Relaxed structures from a DFT study of the reaction O-H* + (O)2Ta(NMe2)3* → (O)3Ta(NMe2)2* + HNMe2 (later ligand exchange; following O-H* + Ta(NMe2)5 → O-Ta(NMe2)4* + HNMe2 and then O-H* + O-Ta(NMe2)4* → (O)2Ta(NMe2)3* + HNMe2; the grafted Ta is bonded to two O of the surface) on amorphous SiO2 with 4.1 OH per nm²

They can include metastable forms, forms that only their symmetry keeps from distorting, and reference structures, such as a clean host or a free molecule. Many lattices were held, and may come from another functional. Learned potentials proposed many of the starting structures, and made any amorphous part.

A slab (8 C, 35 H, 4 N, 60 O, 29 Si and 1 Ta atoms), relaxed in r2SCAN+rVV10 with the first 34 atoms held:
137
Lattice="12.0481 0 0 -0.1842 12.0409 0 0 0 27.5" pbc="T T F"
H 6.495 8.504 6
H 1.397 2.37 6.221
H 5.891 4.253 6.189
H 11.44 11.547 6.235
O 0.269 11.591 6.618
O 0.771 2.226 6.933
O 8.161 3.645 7.092
H 10.633 4.226 7.212
Si 6.606 3.958 7.436
Si 6.571 8.685 7.449
Si 0.771 0.764 7.654
O 7.192 10.182 7.743
H 2.94 4.14 7.884
Si 9.444 3.98 8.027
O 5.941 2.668 8.148
O 7.549 7.546 8.092
O 5.076 8.57 8.086
O 2.237 0.405 8.21
O 6.488 5.182 8.481
O 9.145 0.083 8.704
O 11.695 0.874 8.784
O 9.067 5.368 8.81
O 3.884 10.753 8.875
O 9.703 2.679 8.951
Si 7.654 6.183 8.968
Si 7.948 10.878 9
Si 3.326 0.06 9.347
Si 10.2 1.178 9.301
Si 4.285 9.267 9.312
O 8.806 9.659 9.647
O 2.968 8.441 9.835
O 6.863 11.426 10.101
O 5.329 9.28 10.562
O 2.308 11.819 10.685
Si 3.02 4.299 9.327
O 3.026 5.895 9.461
O 4.472 1.162 9.66
Si 5.367 2.513 9.67
O 4.385 3.745 9.995
O 1.802 3.601 10.139
O 7.309 6.427 10.53
Si 2.849 7.022 10.574
O 6.526 2.608 10.815
O 10.349 1.096 10.903
Si 9.192 9.469 11.216
O 1.4 6.792 11.266
O 11.714 3.297 11.519
O 10.672 10.003 11.506
Si 1.28 3.325 11.649
O 4.129 7.033 11.588
O 9 7.955 11.71
Si 7.107 11.49 11.704
O 9.036 3.182 11.761
Si 10.449 2.374 11.905
Si 4.965 8.402 11.915
Si 7.612 2.428 12.013
Si 7.659 7.072 11.965
Si 1.993 0.288 12.132
O 7.972 0.854 12.055
O 8.165 10.348 12.108
O 1.923 1.921 12.191
O 0.317 11.797 12.369
O 6.406 7.981 12.504
O 1.68 4.583 12.628
Si 1.16 6.135 12.738
O 5.855 11.323 12.715
Si 11.408 10.591 12.818
O 3.98 9.268 12.857
O 7.955 6.009 13.131
O 11.708 6.169 13.345
O 2.752 11.636 13.265
O 10.738 1.852 13.396
O 0.223 9.344 13.374
O 7.135 2.768 13.518
H 5.237 4.747 13.472
H 4.24 2.434 13.565
O 1.964 7.192 13.698
O 10.338 11.248 13.877
Si 3.368 10.291 13.952
H 3.758 5.37 14.233
H 2.792 3.046 14.394
C 4.744 4.933 14.437
Si 1.166 8.464 14.365
H 7.984 10.321 14.405
Si 5.963 11.278 14.365
Si 10.325 0.734 14.479
C 3.818 2.693 14.548
Si 8.31 6.314 14.707
O 9.714 7.148 14.741
O 7.127 10.245 14.847
O 6.272 0.727 14.933
O 8.793 1.039 14.884
Si 7.396 1.898 14.899
Si 11.219 6.582 14.873
O 2.286 9.508 14.881
O 4.565 10.717 14.937
H 5.335 5.674 14.984
H 3.786 1.775 15.143
N 4.628 3.703 15.196
H 7.044 8.129 15.173
O 7.151 7.197 15.414
O 0.158 7.774 15.428
O 8.615 4.951 15.493
O 11.333 0.934 15.732
H 7.986 4.224 15.76
O 11.335 5.33 15.882
H 10.494 4.848 15.963
H 2.49 4.55 16.068
O 7.242 2.862 16.155
H 11.341 0.271 16.424
Ta 5.345 3.425 16.993
C 2.362 4.453 17.145
H 1.513 3.777 17.329
H 3.956 11.969 17.3
H 2.073 5.437 17.546
H 3.199 1.398 17.639
H 6.408 12.011 17.683
N 5.283 1.624 17.826
N 3.578 3.968 17.773
H 4.828 6.292 17.784
C 4.076 0.821 17.939
N 6.364 4.854 17.92
H 6.467 6.954 17.881
H 7.351 1.48 18.212
H 8.114 3.724 18.25
H 8.367 5.472 18.162
C 5.807 6.159 18.248
C 6.444 0.881 18.285
C 7.681 4.69 18.515
H 3.928 0.479 18.975
C 3.404 3.91 19.216
H 6.314 0.569 19.331
H 5.697 6.276 19.337
H 2.589 3.222 19.489
H 7.623 4.761 19.611
H 3.147 4.899 19.622
H 4.317 3.564 19.708

A slab (8 C, 35 H, 4 N, 60 O, 29 Si and 1 Ta atoms), relaxed in r2SCAN+rVV10 with the first 34 atoms held:
137
Lattice="12.0481 0 0 -0.1842 12.0409 0 0 0 27.5" pbc="T T F"
H 6.495 8.504 6
H 1.397 2.37 6.221
H 5.891 4.253 6.189
H 11.44 11.547 6.235
O 0.269 11.591 6.618
O 0.771 2.226 6.933
O 8.161 3.645 7.092
H 10.633 4.226 7.212
Si 6.606 3.958 7.436
Si 6.571 8.685 7.449
Si 0.771 0.764 7.654
O 7.192 10.182 7.743
H 2.94 4.14 7.884
Si 9.444 3.98 8.027
O 5.941 2.668 8.148
O 7.549 7.546 8.092
O 5.076 8.57 8.086
O 2.237 0.405 8.21
O 6.488 5.182 8.481
O 9.145 0.083 8.704
O 11.695 0.874 8.784
O 9.067 5.368 8.81
O 3.884 10.753 8.875
O 9.703 2.679 8.951
Si 7.654 6.183 8.968
Si 7.948 10.878 9
Si 3.326 0.06 9.347
Si 10.2 1.178 9.301
Si 4.285 9.267 9.312
O 8.806 9.659 9.647
O 2.968 8.441 9.835
O 6.863 11.426 10.101
O 5.329 9.28 10.562
O 2.308 11.819 10.685
Si 3.005 4.29 9.328
O 2.977 5.886 9.454
O 4.471 1.168 9.663
Si 5.365 2.523 9.678
O 4.383 3.759 9.986
O 1.806 3.561 10.145
O 7.332 6.44 10.53
Si 2.843 7.016 10.57
O 10.321 1.077 10.906
O 6.505 2.64 10.851
Si 9.221 9.505 11.21
O 1.399 6.792 11.281
O 11.732 3.235 11.549
O 10.704 10.036 11.489
O 4.146 7.006 11.553
Si 1.303 3.287 11.665
O 9.029 7.993 11.71
Si 7.093 11.475 11.704
O 9.03 3.171 11.76
Si 10.437 2.349 11.912
Si 7.683 7.118 11.944
Si 4.959 8.385 11.901
Si 7.597 2.442 12.047
O 7.892 0.86 12.093
O 8.209 10.391 12.1
Si 2.029 0.271 12.153
O 1.973 1.906 12.228
O 0.345 11.798 12.401
O 6.413 7.996 12.481
O 1.684 4.562 12.623
Si 1.148 6.103 12.736
O 5.837 11.217 12.688
O 3.932 9.204 12.839
Si 11.436 10.584 12.823
O 8.03 6.08 13.119
O 11.679 6.107 13.33
O 2.779 11.59 13.272
O 10.672 1.836 13.417
H 5.243 4.74 13.419
O 0.21 9.307 13.367
O 7.221 2.796 13.597
O 1.925 7.148 13.724
O 10.38 11.224 13.903
Si 3.352 10.223 13.957
H 4.298 2.577 14.1
H 3.779 5.392 14.16
Si 5.935 11.227 14.337
C 4.822 5.119 14.369
Si 1.125 8.423 14.38
Si 10.295 0.698 14.492
H 5.35 6.034 14.644
H 8.057 10.627 14.622
H 7.52 4.344 14.747
Si 8.184 6.417 14.713
O 6.186 0.701 14.825
O 8.733 0.862 14.857
Si 7.373 1.794 14.937
Si 11.316 6.395 14.921
O 2.253 9.465 14.887
O 7.177 10.3 14.853
O 4.583 10.591 14.926
H 2.983 3.328 15.014
O 9.743 6.67 15.042
C 4.036 3.006 15.083
H 7.313 8.551 15.054
O 7.276 7.601 15.269
N 4.893 4.128 15.425
O 7.656 5.041 15.418
O 0.087 7.73 15.417
O 11.26 0.998 15.758
H 4.113 2.21 15.825
H 11.46 4.304 15.77
O 11.834 5.185 15.857
O 7.285 2.635 16.252
H 4.333 7.471 16.409
H 11.096 0.553 16.592
H 3.586 5.865 16.577
H 9.279 3.884 17.039
Ta 6.148 4.187 17.049
C 4.205 6.606 17.08
N 5.496 6.05 17.465
H 6.252 8.017 17.551
H 3.244 4.167 17.975
H 3.667 6.968 17.969
H 2.989 2.42 18.147
C 9.123 4.197 18.072
C 6.249 7.096 18.147
N 5.005 3.04 18.175
H 9.686 5.131 18.242
N 7.714 4.354 18.341
H 7.282 6.793 18.308
H 4.972 0.939 18.395
C 3.608 3.269 18.477
H 6.568 1.698 18.577
H 9.57 3.433 18.73
C 5.504 1.821 18.784
H 5.792 7.333 19.12
H 3.452 3.39 19.56
C 7.485 4.625 19.748
H 5.359 1.843 19.874
H 6.42 4.769 19.947
H 8.016 5.529 20.089
H 7.842 3.788 20.369

A slab (8 C, 35 H, 4 N, 60 O, 29 Si and 1 Ta atoms), relaxed in r2SCAN+rVV10 with the first 34 atoms held:
137
Lattice="12.0481 0 0 -0.1842 12.0409 0 0 0 27.5" pbc="T T F"
H 6.495 8.504 6
H 1.397 2.37 6.221
H 5.891 4.253 6.189
H 11.44 11.547 6.236
O 0.269 11.59 6.618
O 0.771 2.226 6.933
O 8.161 3.645 7.092
H 10.634 4.226 7.212
Si 6.606 3.958 7.436
Si 6.571 8.685 7.449
Si 0.771 0.764 7.654
O 7.192 10.182 7.744
H 2.94 4.14 7.884
Si 9.444 3.98 8.027
O 5.941 2.668 8.148
O 7.549 7.546 8.092
O 5.076 8.57 8.086
O 2.237 0.405 8.21
O 6.488 5.182 8.481
O 9.145 0.083 8.704
O 11.695 0.874 8.784
O 9.067 5.368 8.81
O 3.884 10.753 8.875
O 9.703 2.679 8.951
Si 7.654 6.183 8.968
Si 7.948 10.878 9
Si 3.326 0.06 9.346
Si 10.2 1.178 9.301
Si 4.285 9.267 9.312
O 8.806 9.659 9.647
O 2.968 8.441 9.835
O 6.863 11.426 10.101
O 5.329 9.28 10.562
O 2.308 11.819 10.685
Si 3.018 4.298 9.327
O 3.023 5.894 9.461
O 4.471 1.162 9.66
Si 5.365 2.514 9.669
O 4.383 3.745 9.995
O 1.803 3.596 10.14
O 7.307 6.426 10.53
Si 2.849 7.021 10.574
O 6.523 2.611 10.814
O 10.344 1.095 10.903
Si 9.191 9.47 11.218
O 1.4 6.789 11.266
O 11.715 3.294 11.522
O 10.672 10.001 11.515
O 4.129 7.032 11.587
Si 1.282 3.321 11.651
O 8.997 7.956 11.711
Si 7.105 11.49 11.705
O 9.032 3.184 11.757
Si 10.445 2.375 11.903
Si 4.963 8.403 11.915
Si 7.607 2.434 12.013
Si 7.655 7.074 11.963
Si 1.993 0.284 12.134
O 7.961 0.858 12.064
O 8.167 10.353 12.107
O 1.926 1.919 12.199
O 0.317 11.793 12.371
O 6.404 7.983 12.505
O 1.685 4.579 12.629
Si 1.162 6.131 12.737
O 5.853 11.314 12.713
Si 11.408 10.589 12.828
O 3.977 9.266 12.857
O 7.946 6.009 13.131
O 11.709 6.158 13.342
O 2.75 11.631 13.266
O 10.724 1.854 13.395
O 0.218 9.341 13.387
O 7.128 2.783 13.517
H 5.11 4.776 13.63
H 4.141 2.458 13.695
O 1.962 7.189 13.698
O 10.343 11.254 13.885
Si 3.364 10.286 13.955
Si 1.163 8.459 14.373
Si 5.959 11.279 14.363
Si 10.323 0.731 14.484
H 3.664 5.387 14.463
H 8.003 10.36 14.485
H 2.707 3.049 14.558
C 4.654 4.939 14.618
C 3.737 2.692 14.69
Si 8.3 6.321 14.703
O 9.71 7.144 14.733
O 6.268 0.734 14.916
O 8.795 1.064 14.893
Si 7.388 1.906 14.893
Si 11.214 6.573 14.866
O 2.289 9.498 14.886
O 7.12 10.25 14.86
O 4.564 10.716 14.937
H 5.271 5.661 15.161
H 7.035 8.135 15.172
H 3.715 1.76 15.264
N 4.557 3.688 15.346
O 7.145 7.203 15.414
O 0.159 7.752 15.43
O 8.598 4.958 15.499
O 11.322 0.803 15.757
H 7.964 4.233 15.762
O 11.291 5.305 15.866
H 10.41 4.897 15.959
H 11.388 1.642 16.221
O 7.234 2.866 16.153
H 2.455 4.474 16.386
Ta 5.379 3.378 17.093
H 4.013 11.914 17.364
C 2.414 4.395 17.472
H 6.474 11.936 17.62
H 1.571 3.736 17.738
H 3.279 1.331 17.803
N 5.372 1.553 17.87
H 2.172 5.39 17.878
H 4.882 6.225 17.932
H 6.517 6.904 17.917
C 4.173 0.747 18.032
N 3.664 3.896 18.006
N 6.434 4.802 17.989
H 7.461 1.392 18.12
C 6.556 0.797 18.242
H 8.197 3.676 18.237
H 8.442 5.427 18.155
C 5.889 6.106 18.334
C 7.774 4.639 18.528
H 4.088 0.374 19.064
H 6.491 0.47 19.29
H 5.845 6.237 19.426
C 3.597 3.826 19.457
H 7.762 4.7 19.626
H 2.8 3.14 19.783
H 4.542 3.47 19.876
H 3.378 4.812 19.892

A slab (8 C, 35 H, 4 N, 60 O, 29 Si and 1 Ta atoms), relaxed in r2SCAN+rVV10 with the first 34 atoms held:
137
Lattice="12.0481 0 0 -0.1842 12.0409 0 0 0 27.5" pbc="T T F"
H 6.495 8.504 6
H 1.397 2.37 6.221
H 5.891 4.253 6.189
H 11.44 11.547 6.235
O 0.269 11.591 6.618
O 0.771 2.226 6.933
O 8.161 3.645 7.092
H 10.633 4.226 7.212
Si 6.606 3.958 7.436
Si 6.571 8.685 7.449
Si 0.771 0.764 7.654
O 7.192 10.182 7.743
H 2.94 4.14 7.884
Si 9.444 3.98 8.027
O 5.941 2.668 8.148
O 7.549 7.546 8.092
O 5.076 8.57 8.086
O 2.237 0.405 8.21
O 6.488 5.182 8.481
O 9.145 0.083 8.704
O 11.695 0.874 8.784
O 9.067 5.368 8.81
O 3.884 10.753 8.875
O 9.703 2.679 8.951
Si 7.654 6.183 8.968
Si 7.948 10.878 9
Si 3.326 0.06 9.347
Si 10.2 1.178 9.301
Si 4.285 9.267 9.312
O 8.806 9.659 9.647
O 2.968 8.441 9.835
O 6.863 11.426 10.101
O 5.329 9.28 10.562
O 2.308 11.819 10.685
Si 3.02 4.299 9.327
O 3.025 5.894 9.461
O 4.471 1.162 9.66
Si 5.365 2.513 9.669
O 4.384 3.745 9.996
O 1.803 3.598 10.138
O 7.308 6.425 10.531
Si 2.848 7.021 10.573
O 6.523 2.607 10.813
O 10.345 1.096 10.902
Si 9.19 9.47 11.218
O 1.397 6.789 11.263
O 11.712 3.297 11.517
O 10.669 10.003 11.518
Si 1.278 3.323 11.647
O 4.127 7.033 11.588
O 8.997 7.955 11.71
Si 7.106 11.491 11.705
O 9.03 3.186 11.755
Si 10.443 2.378 11.9
Si 4.963 8.403 11.914
Si 7.608 2.432 12.012
Si 7.655 7.073 11.964
Si 1.991 0.284 12.133
O 7.966 0.857 12.064
O 8.164 10.35 12.107
O 1.919 1.92 12.194
O 0.316 11.793 12.373
O 6.403 7.982 12.504
O 1.679 4.581 12.627
Si 1.158 6.134 12.735
O 5.853 11.322 12.715
Si 11.403 10.593 12.832
O 3.979 9.268 12.856
O 7.947 6.012 13.136
O 11.706 6.161 13.342
O 2.75 11.634 13.266
O 10.725 1.859 13.393
O 0.211 9.344 13.395
O 7.127 2.782 13.515
H 5.172 4.755 13.527
H 4.182 2.437 13.615
O 1.959 7.193 13.694
O 10.336 11.261 13.885
Si 3.365 10.289 13.954
H 3.706 5.38 14.311
H 2.737 3.046 14.45
Si 1.162 8.461 14.374
Si 5.961 11.282 14.364
Si 10.322 0.739 14.486
C 4.691 4.935 14.499
H 8.003 10.358 14.47
C 3.765 2.692 14.601
Si 8.299 6.331 14.708
O 9.711 7.15 14.737
O 6.272 0.735 14.924
O 8.798 1.08 14.901
Si 7.386 1.914 14.898
Si 11.213 6.574 14.868
O 2.289 9.5 14.883
O 7.123 10.253 14.857
O 4.565 10.718 14.936
H 5.293 5.668 15.045
H 3.735 1.771 15.191
N 4.578 3.699 15.249
H 7.041 8.152 15.173
O 7.143 7.218 15.412
O 0.162 7.75 15.433
O 8.592 4.97 15.51
O 11.326 0.809 15.754
H 7.958 4.242 15.766
O 11.287 5.303 15.864
H 10.403 4.902 15.961
H 11.4 1.649 16.214
O 7.219 2.88 16.152
H 2.435 4.488 16.178
Ta 5.332 3.41 17.029
C 2.34 4.397 17.259
H 3.984 11.94 17.288
H 1.5 3.718 17.477
H 3.212 1.353 17.649
H 2.055 5.382 17.661
H 6.451 12.014 17.666
N 5.294 1.599 17.834
C 4.096 0.782 17.938
N 3.573 3.92 17.854
H 4.8 6.265 17.86
H 6.435 6.942 17.917
N 6.35 4.84 17.958
H 7.363 1.486 18.227
H 8.111 3.72 18.25
H 8.351 5.471 18.173
C 6.466 0.869 18.284
C 5.791 6.141 18.3
C 7.677 4.681 18.53
H 3.955 0.426 18.97
H 6.337 0.535 19.324
C 3.435 3.842 19.3
H 5.706 6.257 19.391
H 2.636 3.141 19.585
H 7.637 4.742 19.627
H 3.178 4.823 19.726
H 4.364 3.502 19.764

A slab (6 C, 28 H, 3 N, 60 O, 29 Si and 1 Ta atoms), relaxed in r2SCAN+rVV10 with the first 34 atoms held:
127
Lattice="12.0481 0 0 -0.1842 12.0409 0 0 0 27.5" pbc="T T F"
H 6.495 8.504 6
H 1.397 2.37 6.221
H 5.891 4.253 6.189
H 11.44 11.547 6.235
O 0.269 11.591 6.618
O 0.771 2.226 6.933
O 8.161 3.645 7.092
H 10.633 4.226 7.212
Si 6.606 3.958 7.436
Si 6.571 8.685 7.449
Si 0.771 0.764 7.654
O 7.192 10.182 7.743
H 2.94 4.14 7.884
Si 9.444 3.98 8.027
O 5.941 2.668 8.148
O 7.549 7.546 8.092
O 5.076 8.57 8.086
O 2.237 0.405 8.21
O 6.488 5.182 8.481
O 9.145 0.083 8.704
O 11.695 0.874 8.784
O 9.067 5.368 8.81
O 3.884 10.753 8.875
O 9.703 2.679 8.951
Si 7.654 6.183 8.968
Si 7.948 10.878 9
Si 3.326 0.06 9.347
Si 10.2 1.178 9.301
Si 4.285 9.267 9.312
O 8.806 9.659 9.647
O 2.968 8.441 9.835
O 6.863 11.426 10.101
O 5.329 9.28 10.562
O 2.308 11.819 10.685
Si 3.031 4.302 9.329
O 3.057 5.897 9.461
O 4.476 1.159 9.66
Si 5.369 2.507 9.663
O 4.391 3.738 10.001
O 1.812 3.617 10.149
O 7.318 6.451 10.525
Si 2.857 7.023 10.572
O 6.563 2.609 10.768
O 10.335 1.062 10.899
O 1.397 6.786 11.238
Si 9.177 9.477 11.224
O 11.728 3.243 11.506
O 10.645 10.042 11.509
O 4.124 7.043 11.599
Si 1.292 3.324 11.657
O 9.008 7.965 11.741
Si 7.086 11.496 11.709
O 9.069 3.161 11.814
Si 10.48 2.314 11.91
Si 4.973 8.407 11.927
O 7.982 0.852 12.045
Si 7.61 2.418 11.99
Si 7.669 7.072 11.975
Si 1.993 0.298 12.131
O 8.123 10.332 12.113
O 1.967 1.938 12.206
O 0.298 11.847 12.34
O 6.407 7.957 12.522
O 1.624 4.596 12.636
Si 1.118 6.155 12.712
O 5.831 11.385 12.72
Si 11.395 10.641 12.811
O 4.007 9.278 12.881
H 4.489 3.947 13.041
O 7.969 5.944 13.069
O 11.651 6.222 13.283
O 0.231 9.402 13.348
O 2.728 11.627 13.26
O 10.755 1.822 13.408
O 7.076 2.809 13.456
H 9.378 3.912 13.578
O 1.911 7.21 13.682
H 5.468 5.223 13.767
H 3.707 5.338 13.85
C 4.548 4.639 13.892
O 10.328 11.28 13.874
Si 3.367 10.303 13.966
H 7.845 10.209 14.256
Si 1.131 8.498 14.351
Si 5.935 11.378 14.382
Si 10.258 0.734 14.508
H 3.574 2.165 14.533
O 9.428 4.287 14.469
Si 8.578 5.688 14.565
O 6.194 0.844 14.934
O 8.736 1.135 14.854
Si 7.342 1.993 14.88
Si 11.275 6.526 14.875
O 9.688 6.835 14.924
O 2.283 9.501 14.878
O 7.146 10.436 14.879
O 4.541 10.788 14.945
H 2.511 3.416 15.22
N 4.557 3.915 15.156
C 3.499 2.941 15.307
O 0.083 7.824 15.388
H 11.228 4.483 15.602
O 7.446 5.649 15.673
O 11.189 0.795 15.829
O 11.738 5.28 15.803
O 7.204 3.002 16.089
H 3.236 7.185 16.086
H 5.287 8.383 16.114
H 3.571 2.456 16.283
Ta 5.936 4.572 16.353
H 10.925 1.393 16.532
H 3.142 5.511 16.678
N 5.083 6.362 16.679
H 6.774 7.612 16.701
C 3.637 6.473 16.821
C 5.696 7.667 16.841
H 5.845 1.888 17.688
H 3.363 6.85 17.818
H 5.491 8.08 17.842
N 5.517 3.924 18.175
C 5.645 2.517 18.553
H 4.711 2.18 19.023
H 5.098 5.775 19.08
H 6.455 2.375 19.281
C 5.173 4.721 19.342
H 4.215 4.389 19.766
H 5.934 4.608 20.127

A slab (6 C, 28 H, 3 N, 60 O, 29 Si and 1 Ta atoms), relaxed in r2SCAN+rVV10 with the first 34 atoms held:
127
Lattice="12.0481 0 0 -0.1842 12.0409 0 0 0 27.5" pbc="T T F"
H 6.495 8.504 6
H 1.397 2.37 6.221
H 5.891 4.253 6.189
H 11.44 11.547 6.235
O 0.269 11.591 6.618
O 0.771 2.226 6.933
O 8.161 3.645 7.092
H 10.633 4.226 7.212
Si 6.606 3.958 7.436
Si 6.571 8.685 7.449
Si 0.771 0.764 7.654
O 7.192 10.182 7.743
H 2.94 4.14 7.884
Si 9.444 3.98 8.027
O 5.941 2.668 8.148
O 7.549 7.546 8.092
O 5.076 8.57 8.086
O 2.237 0.405 8.21
O 6.488 5.182 8.481
O 9.145 0.083 8.704
O 11.695 0.874 8.784
O 9.067 5.368 8.81
O 3.884 10.753 8.875
O 9.703 2.679 8.951
Si 7.654 6.183 8.968
Si 7.948 10.878 9
Si 3.326 0.06 9.347
Si 10.2 1.178 9.301
Si 4.285 9.267 9.312
O 8.806 9.659 9.647
O 2.968 8.441 9.835
O 6.863 11.426 10.101
O 5.329 9.28 10.562
O 2.308 11.819 10.685
Si 3.037 4.29 9.318
O 3.067 5.887 9.432
O 4.472 1.159 9.658
Si 5.368 2.506 9.661
O 4.394 3.739 10.002
O 1.819 3.573 10.113
O 7.343 6.407 10.547
Si 2.862 7.009 10.542
O 6.546 2.601 10.774
O 10.359 1.101 10.904
O 1.39 6.758 11.178
Si 9.164 9.489 11.229
O 11.744 3.285 11.505
O 10.624 10.068 11.538
Si 1.31 3.302 11.628
O 4.122 7.026 11.578
O 9.047 3.203 11.711
O 9.022 7.965 11.698
Si 7.085 11.511 11.709
Si 10.455 2.396 11.883
Si 4.978 8.385 11.914
O 7.99 0.866 12.04
Si 7.629 2.441 11.967
Si 7.703 7.062 11.984
Si 1.982 0.274 12.133
O 8.102 10.334 12.113
O 1.955 1.913 12.203
O 0.294 11.822 12.38
O 6.409 7.93 12.506
O 1.724 4.574 12.577
Si 1.154 6.109 12.646
O 5.816 11.421 12.715
O 4.021 9.246 12.888
Si 11.355 10.647 12.855
H 4.524 3.934 13.021
O 8.057 6.037 13.178
O 11.695 6.073 13.237
O 2.715 11.584 13.255
O 10.698 1.928 13.403
O 7.121 2.829 13.444
O 0.123 9.386 13.449
O 1.898 7.209 13.603
H 5.538 5.176 13.752
H 3.776 5.339 13.834
C 4.6 4.62 13.875
O 10.299 11.342 13.904
Si 3.342 10.254 13.96
Si 1.082 8.431 14.344
Si 5.879 11.422 14.371
Si 10.25 0.823 14.486
H 3.611 2.144 14.5
H 7.975 10.642 14.585
Si 8.393 6.47 14.739
O 6.152 0.888 14.92
O 8.7 1.085 14.855
Si 7.336 2.01 14.859
Si 11.469 6.203 14.872
O 8.397 8.085 14.863
H 7.589 8.618 14.876
O 2.249 9.441 14.859
O 7.079 10.46 14.897
O 4.514 10.773 14.937
N 4.591 3.889 15.136
O 9.907 6.044 15.131
H 2.544 3.403 15.162
C 3.526 2.921 15.271
O 0.085 7.633 15.357
H 11.922 4.168 15.681
O 0.254 5.052 15.658
O 7.402 5.717 15.73
O 11.222 1.087 15.76
O 7.26 3.033 16.06
H 3.159 7.217 16.13
H 3.577 2.439 16.25
Ta 5.947 4.576 16.34
H 5.213 8.368 16.335
H 3.046 5.464 16.403
H 11.062 0.598 16.57
N 4.967 6.302 16.701
C 3.515 6.384 16.752
C 5.539 7.591 17.044
H 6.628 7.553 17.042
H 6.042 1.877 17.709
H 3.16 6.577 17.777
H 5.208 7.922 18.041
N 5.585 3.894 18.167
C 5.854 2.514 18.57
H 4.986 2.12 19.116
H 5.007 5.71 19.061
H 6.724 2.457 19.24
C 5.196 4.673 19.333
H 4.287 4.254 19.788
H 5.984 4.65 20.099

A slab (6 C, 28 H, 3 N, 60 O, 29 Si and 1 Ta atoms), relaxed in r2SCAN+rVV10 with the first 34 atoms held:
127
Lattice="12.0481 0 0 -0.1842 12.0409 0 0 0 27.5" pbc="T T F"
H 6.495 8.504 6
H 1.397 2.37 6.221
H 5.891 4.253 6.189
H 11.44 11.547 6.235
O 0.269 11.591 6.618
O 0.771 2.226 6.933
O 8.161 3.645 7.092
H 10.633 4.226 7.212
Si 6.606 3.958 7.436
Si 6.571 8.685 7.449
Si 0.771 0.764 7.654
O 7.192 10.182 7.743
H 2.94 4.14 7.884
Si 9.444 3.98 8.027
O 5.941 2.668 8.148
O 7.549 7.546 8.092
O 5.076 8.57 8.086
O 2.237 0.405 8.21
O 6.488 5.182 8.481
O 9.145 0.083 8.704
O 11.695 0.874 8.784
O 9.067 5.368 8.81
O 3.884 10.753 8.875
O 9.703 2.679 8.951
Si 7.654 6.183 8.968
Si 7.948 10.878 9
Si 3.326 0.06 9.347
Si 10.2 1.178 9.301
Si 4.285 9.267 9.312
O 8.806 9.659 9.647
O 2.968 8.441 9.835
O 6.863 11.426 10.101
O 5.329 9.28 10.562
O 2.308 11.819 10.685
Si 3.023 4.303 9.329
O 3.053 5.898 9.463
O 4.471 1.159 9.656
Si 5.361 2.508 9.657
O 4.382 3.736 10
O 1.801 3.624 10.15
O 7.322 6.444 10.527
Si 2.856 7.024 10.573
O 6.548 2.599 10.76
O 10.352 1.096 10.9
O 1.397 6.793 11.243
Si 9.172 9.476 11.224
O 11.716 3.284 11.522
O 10.639 10.048 11.502
O 4.121 7.043 11.603
O 9.041 3.184 11.748
Si 1.278 3.335 11.659
O 9.012 7.962 11.742
Si 7.093 11.506 11.708
Si 10.449 2.368 11.911
Si 4.985 8.398 11.926
O 8.003 0.856 12.025
Si 7.619 2.424 11.959
Si 7.687 7.051 11.977
Si 1.991 0.308 12.125
O 8.111 10.325 12.115
O 1.959 1.947 12.204
O 0.3 11.854 12.339
O 6.414 7.928 12.524
O 1.633 4.603 12.641
Si 1.122 6.159 12.715
O 5.844 11.419 12.735
Si 11.396 10.646 12.797
O 4.034 9.283 12.885
H 4.516 3.79 13.042
O 8.018 5.914 13.059
O 11.657 6.229 13.292
O 0.244 9.408 13.322
O 2.734 11.635 13.251
O 10.734 1.839 13.397
O 7.043 2.773 13.422
H 5.483 5.089 13.736
O 1.916 7.214 13.687
H 3.719 5.198 13.806
C 4.562 4.506 13.873
O 10.33 11.277 13.865
Si 3.375 10.311 13.955
Si 1.138 8.514 14.336
H 7.834 10.208 14.257
Si 5.934 11.385 14.394
Si 10.258 0.737 14.479
H 3.578 2.051 14.589
Si 8.565 5.719 14.584
O 8.728 1.117 14.835
Si 7.335 1.974 14.835
O 9.358 4.292 14.755
Si 11.277 6.565 14.874
O 9.686 6.869 14.882
O 2.291 9.511 14.869
O 7.141 10.437 14.887
O 4.536 10.799 14.949
O 6.185 0.844 14.988
H 2.514 3.338 15.198
N 4.563 3.817 15.159
C 3.494 2.856 15.329
H 8.824 3.759 15.387
O 0.084 7.863 15.382
H 11.146 4.568 15.648
O 7.354 5.755 15.627
O 11.186 0.792 15.807
O 11.72 5.329 15.824
O 7.318 3.069 15.997
H 3.031 6.995 16.103
H 4.978 8.345 16.115
H 3.538 2.411 16.325
Ta 5.916 4.596 16.306
H 11.002 1.469 16.461
H 6.544 7.679 16.621
H 3.071 5.322 16.699
N 4.947 6.308 16.653
C 3.499 6.317 16.829
C 5.473 7.654 16.811
H 5.982 1.906 17.627
H 3.228 6.676 17.832
H 5.283 8.035 17.826
N 5.632 3.933 18.144
C 5.841 2.532 18.507
H 4.964 2.165 19.055
H 5.182 5.765 19.071
H 6.718 2.416 19.158
C 5.325 4.718 19.33
H 4.412 4.342 19.813
H 6.138 4.646 20.065
